Simulation summary

- the transition state of the gas-phase ligand exchange Hf(N(CH3)2)4 + BCl3 → Hf(N(CH3)2)3Cl + BCl2N(CH3)2, singlet path, step 2 of 2: ωB97X-D3(BJ) B-N distance (bond that the reaction forms) 1.47 Å, B-N Mayer bond order (bond that the reaction forms) 1.08
- trinickel silicide (Pm-3m), Mg impurity, rich limits from the elemental reference phases or the onset of spontaneous vacancy formation, neglecting secondary compound phases: r²SCAN (remark: not checked against measurements) equilibrium activation energy of diffusion as an interstitial, from its most stable site (Ni-rich) 6.05 eV, equilibrium activation energy of diffusion as an interstitial, from its most stable site (Si-rich) 5.66 eV
- alpha-quartz germanium dioxide, F_{O}–F_{O} pair, charge +1, spin 1/2, about C1 symmetry, nucleus: O with 3 Ge at 1.82 to 2.08 Å, 2.08 Å from the atom with the most spin: r2SCAN on HSE06 geometries (remark: this charge is never the stable one; in a test radical the isotropic part was over 25% off the all-electron value) isotropic ¹⁷O hyperfine coupling a -120 MHz, axial ¹⁷O hyperfine coupling b (A∥ = a + 2b) -13.1 MHz
- the aqueous cleavage of the In-N bond of In(OH)F(H2O)-NHIn(OH)2(H2O) (a cluster model of InN) by acid hydrolysis with H3O⁺, 3 further explicit waters, etchant at 1 mol/L, hydrolysis: r2SCAN-D4/SMD//B3LYP-D4 (remark: this method missed its lab check; includes the metal's uptake of water; the metal may hold too few waters; forms with a further bridge, which can be much lower, were left out) Gibbs energy of the reactant complex relative to the separated reactants (25 °C) -83.4 kJ/mol, Gibbs energy of the transition state relative to the separated reactants (In-N breaks and H transfer, 25 °C) -9.9 kJ/mol, Gibbs energy of the product complex relative to the separated reactants (25 °C) -99.5 kJ/mol
- Ru segregant at the N-terminated Ir(111)/TiN(111) coincidence interface, Γ = 1/1.02 atoms/nm², 16:13 interface supercell, twisted by 13.9°, TiN lattice strained 0.8% and 0.8%: RPBE (remark: the same calculation in r2SCAN missed its lab check; an idealized interface, with no sites tried inside the TiN) Rice-Wang change in the work of separation per solute atom (negative if embrittling) (solute on the Ir fracture surface) -1.14 eV
- antiferrodistortive strontium titanate, Cr_{Ti} center, charge 0, spin 1, about C1 symmetry, nucleus: Cr with 6 O at 1.80 to 2.01 Å, part of the defect and with the most spin: PBEsol on HSE06 geometries (remark: transition-metal guests' couplings missed their lab check; some of the distortion may be the host's own; the orbital term is left out, and may be large) isotropic ⁵³Cr hyperfine coupling a 25.9 MHz, axial ⁵³Cr hyperfine coupling b (A∥ = a + 2b) -11.5 MHz
- hafnium oxide (Pca21), Si_{Hf}–O_{i} pair, charge +1, C1 symmetry, atom: the defect's Si, with 6 O as neighbours: r²SCAN single-atom (Einstein) wavenumber (stiffest axis, with all other atoms held) 590 cm-1, single-atom (Einstein) wavenumber (middle axis, with all other atoms held) 477 cm-1, single-atom (Einstein) wavenumber (softest axis, with all other atoms held) 421 cm-1
- outward diffusion of O at the Ni-terminated δ-Ni2Si(100) surface, axes b < a < c, 1.9 O atoms/nm², from its most stable site 2.15 to 4.3 Å deep to that up to 2.15 Å deep: r2SCAN+rVV10 on rescaled rev-vdW-DF2 geometries (remark: not checked against measurements; a lower route may have been missed; not the effective barrier, as the route passes a lower minimum that would trap the atom) energy of the saddle point relative to the starting site (without zero-point energy) 1.27 eV
- amorphous InGaZnO4, reaction In-O + NH3 → In-NH2 + H-O of one molecule with one In-O bond, at one 2.27 Å bond picked for a low product, with the attacked In bonded to 5 O, and the leaving O to 1 Ga, 2 Zn and 1 In at angles of 90°, 95° and 118° to the bond: transition-state theory on r2SCAN+rVV10 (remark: not checked against measurements; a learned potential made the glass; other bonds change too; includes the molecule's move from another atom, where it may react more easily; the attacked bond doesn't fully break; no tunnelling or back reaction) log10 of the prefactor in s⁻¹ (including the zero-point term, 25 °C) 14.6, log10 of the prefactor in s⁻¹ (including the zero-point term, 400 °C) 13.6, log10 of the prefactor in s⁻¹ (including the zero-point term, 900 °C) 13.3
- iridium interstitial in amorphous La2O3, defect charge +3, E_F at mid-gap, mean over cells (lowest-energy site in each): PBEsol on r2SCAN geometries (remark: not checked against measurements; a learned potential made the glass; the glass settled further in some cells) solution energy (against bulk Ir) 2.35 eV, solution energy (against a free Ir atom) -6.03 eV
- MoBr3 adsorbate on Mo5Si3(110), Si-terminated: RPBE//rev-vdW-DF2 (remark: the same calculation in rev-vdW-DF2 missed its lab check on binding energies) harmonic free energy of adsorption at 10 Pa (200 °C) -1.97 eV, harmonic free energy of adsorption at 10 Pa (300 °C) -1.66 eV, harmonic free energy of adsorption at 10 Pa (400 °C) -1.36 eV
- clean Ir(111), ordered monolayer of the alkyne C6H10 (R-C≡CH → RCC* + ½ H2, R = butyl), packing density 5.24 molecules/nm², 1 per supercell: rev-vdW-DF2 number of gauche bonds in the tails 0 per cell, mean number of bonds to the surface 4 per molecule, mean bond length from the molecule's C to the surface's Ir 2.08 Å
- clean Ru(0001), Cl atom (bonded to Al, and to Ru of the surface; one of 2 alike) of intact adsorbed AlMeCl2, adsorption density 0.99 nm⁻²: RPBE ΔSCF on r2SCAN+rVV10 geometries (remark: its lab check passed, but had no case like this; at best metastable, as a reacted form is lower) core-level Cl 2p3/2 binding energy (from the Fermi level, calibrated to one measured line) 198.67 eV
- bilayer of BiTeI (Te-Bi-I from the bottom) in AbC BcA stacking, bottom-up stacking notation, uppercase anions: HSE06 on r2SCAN+rVV10 geometries (remark: not checked against measurements) valence band maximum relative to the vacuum above (at 0.24 of the way from Γ to K) -6.376 eV, share of the valence band maximum on layer 1 from the bottom 6 %, share of the valence band maximum on layer 2 from the bottom 94 %, conduction band minimum relative to the vacuum above (at Γ) -4.704 eV, share of the conduction band minimum on layer 1 from the bottom 91 %, share of the conduction band minimum on layer 2 from the bottom 9 %
- thermal ALD of Ti5Si3 on Si/Ti-terminated Ti5Si3(0001) from TiCl4, then SiH2I2, doses: 10 Pa for 2 s then 100 Pa for 10 s, with 5 s purges: a mean-field microkinetic model on RPBE//rev-vdW-DF2 (worse than guessing on published processes) (remark: this model missed its lab check; some by-products' volatility is assumed; etching; that may be false, as this functional puts deposition too far uphill; the amount may depend on the film's assumed reach; etching may be this functional's error) net Si growth per cycle (300 °C) -5.6 atoms/nm², net Ti growth per cycle (300 °C) -9.4 atoms/nm², net Si growth per cycle (400 °C) -5.6 atoms/nm², net Ti growth per cycle (400 °C) -9.4 atoms/nm²
- α-cristobalite SiO2(101) with 4.9 single silanols per nm², band of the O-H stretch of OH bonded to Si (mixed with the O-H stretch of weakly hydrogen-bonded OH bonded to Si; the lower in wavenumber of 2 such; one mode per cell) at the reacting site before the step La-O-H* + HfCl4 → La-O-HfCl3* + HCl (earlier: LaCp3 binds at O-H and loses Cp as CpH, then H2O replaces the grafted group's Cp with OH, releasing CpH (twice)), 1.6 nm² cell: r2SCAN+rVV10 (remark: other bonds also changed, which the equation doesn't show) mean length of the stretching bonds 0.965 Å, Cartesian force constant between the bond's two atoms (along the bond) 48.8 eV/Å², share of the named motion in the band 59 %
- isolated Pt adatom on 1 ML pseudomorphic Cu/Pt(111): transition-state theory on r2SCAN+rVV10 (remark: not checked against measurements; the program warned about an electronic state; the added element's arrangement is assumed; the prefactor is assumed, and may be tenfold off; only a scale, as the barrier is under 3 kT) rate per path of hopping in the easiest direction (250 °C) 5.6e+11 s⁻¹, rate per path of hopping in the easiest direction (400 °C) 1.4e+12 s⁻¹
- gaseous Pt(vtms)(CO)2⁻, doublet, anion of: dicarbonyl(vinyltrimethylsilane)platinum: ωB97X-D3(BJ) shortest Pt-C distance (center to ligand) 1.906 Å, longest Pt-C distance (center to ligand) 2.134 Å, C-Pt-C angle 112 degrees, smallest C-Pt-vtms angle 124 degrees, largest C-Pt-vtms angle 125 degrees
- the gas-phase silylation GeH4 + SiH2Cl2 → GeH3SiHCl2 + H2: PBE0-D3(BJ)//ωB97X-D3(BJ) (remark: not checked against measurements) activation enthalpy at 298 K (from separated reactants, singlet path) 236.2 kJ/mol
- hydroxylated β-Ga2O3(010) with 5.8 μ1-OH and 5.8 μ-OH per nm², etch step *Ga + *OH + HCl(g) + H2O(g) → *Ga-Cl + H2O(g) + H2O(g) (HCl turning OH into H2O, with H2O as the proton's relay), cell area 1.37 nm²: HSE06-D3(BJ)//r2SCAN+rVV10 (remark: not checked against measurements; a better way to the gas may need less; no saddle was found; the barrier from the intact adsorbed state is unknown) overall barrier (largest rise from any state to a later one, desorption included) 1.88 eV
- a-InGaZnO (In:Ga:Zn = 1:2:1), Ga atom (bonded to 5 O; 3.56 Å from the defect) at interstitial H (charge +1; as a hydroxyl; nearest metals Ga at 2.3 Å, In at 2.6 Å, Ga at 2.8 Å, Ga at 2.8 Å and Ga at 2.9 Å): LAK on r2SCAN geometries (remark: such values missed their lab check; a learned potential made the glass; the sign means little, as η is near 1) quadrupole coupling C_Q of ⁷¹Ga 8.1 MHz
- theta-alumina, Ga_{Al}–Hf_{Al} pair, S = 1/2 center of charge 0 and roughly C1 symmetry, on one Al site coordinated by 4 O at 1.77 Å on average and another by 6 O at 1.93 Å on average: r2SCAN on HSE06 geometries (remark: this charge is never the stable one) net spin on all the Al atoms 0.11 electrons, net spin on all the Ga atoms 0.17 electrons, net spin on all the Hf atoms 0.32 electrons, net spin on all the O atoms 0.41 electrons
- MnCl2(10-14) facet, reaction Mn(N2H4)* + 2 Cl* → Mn vacancy + MnCl2(N2H4)(g) at a top Mn atom (originally bonded to 5 Cl), 1.58 nm² supercell: r2SCAN+rVV10 (remark: not checked against measurements) desorption energy of the etch product 2.80 eV
- a-InGaZnO (In:Ga:Zn = 1:3:2), O atom (bonded to 1 In, 1 Ga and 2 Zn; 2.85 Å from the defect) at an O vacancy holding two H (charge +2; as one H on metal and a hydroxyl; the missing O was bonded to 1 Ga and 3 Zn; nearest metals Zn at 1.8 Å, Zn at 1.9 Å, Ga at 2.2 Å, Zn at 2.9 Å and Ga at 3.3 Å): LAK on r2SCAN geometries (remark: such values missed their lab check; a learned potential made the glass) quadrupole coupling C_Q of ¹⁷O -1.38 MHz
- bixbyite indium oxide (Ia-3), N_{O}–V_{O} pair, μ_tot(q = +2) = 1 μB, μ_tot(q = +1) = 0 μB, q = +2 in a metastable atomic configuration: HSE (remark: one charge is never the lowest (negative U); the host also self-traps holes; such energies were too low in their lab check) vertical photoionization energy (hole release from charge +2) 1.99 eV
- wurtzite zinc oxide, Na_{Zn}–S_{O} pair, charge 0, spin 1/2, about C3v symmetry, nucleus: O with 4 Zn at 1.96 to 1.98 Å, 3.21 Å from the atom with the most spin, mean of 3 alike: DD-PBE0 on HSE06 geometries (remark: this charge is never the stable one) isotropic ¹⁷O hyperfine coupling a -8.16 MHz, axial ¹⁷O hyperfine coupling b (A∥ = a + 2b) -8.65 MHz, net spin on the atom (in its Voronoi cell) 0.050 electrons
- rutile tin dioxide (P42/mnm), Si_{Sn} center, q = 0, D2h: r²SCAN mean distance from Si to 6 O neighbours (for the defect's Si) 1.857 Å, net spin moment 0 μB
- the gas-phase protolysis Cu(P(CH3)3)Cp + HCl → Cu(P(CH3)3)Cl + CpH: ωB97M-V//ωB97X-D3(BJ) (remark: this method missed its lab check on transition metals' reaction enthalpies) reaction enthalpy at 298 K -50.5 kJ/mol, Gibbs energy of reaction at 100 °C and 1 bar -57.2 kJ/mol, Gibbs energy of reaction at 200 °C and 1 bar -59.1 kJ/mol, Gibbs energy of reaction at 300 °C and 1 bar -60.9 kJ/mol, Gibbs energy of reaction at 400 °C and 1 bar -62.5 kJ/mol
- the reaction AlH3* + CuCl* → AlH3Cl* + Cu* on Al/Cu-terminated η2-CuAl(001) (axes b < c < a): optB88-vdW//rev-vdW-DF2 (remark: this method puts whole depositions too far uphill) reaction energy (each species adsorbed separately) 0.02 eV
- ruthenium aluminide (Pm-3m), Bi diffusing by the vacancy mechanism, replacing ruthenium, with a ruthenium-site vacancy as its partner: RPBE on r2SCAN geometries (remark: not checked against measurements; an upper bound; activation energies built on it missed their lab check) migration barrier (in all three dimensions) 2.29 eV, top of the highest hop in which the guest moves (above the lowest guest-vacancy pair) 1.64 eV
- glassy Nb2O5, one Kr atom, static, min.-energy site, 1 cell, d(center–nearest atom) = 2.72 Å in pristine glass, min. contact d(Kr···O) = 2.92 Å: r2SCAN+rVV10 (remark: a learned potential made the glass) harmonic wavenumber of the guest with the glass held still (highest mode) 130 cm-1, harmonic wavenumber of the guest with the glass held still (2nd highest mode) 110 cm-1, harmonic wavenumber of the guest with the glass held still (3rd highest mode) 70 cm-1
- homogeneous gas reaction in which BH(CH3)2 and AlH3 swap ligands to yield BH2CH3 and AlH2(CH3): collision-limit rate theory on ωB97M-V//ωB97X-D3(BJ) (remark: not checked against measurements; no saddle was found, and the real rate may be far lower; the pair may be trapped as a complex) log10 of an upper bound on the reaction probability per collision (100 °C, high-pressure limit) -0.6, log10 of an upper bound on the reaction probability per collision (200 °C, high-pressure limit) -0.4, log10 of an upper bound on the reaction probability per collision (300 °C, high-pressure limit) -0.2, log10 of an upper bound on the reaction probability per collision (400 °C, high-pressure limit) -0.2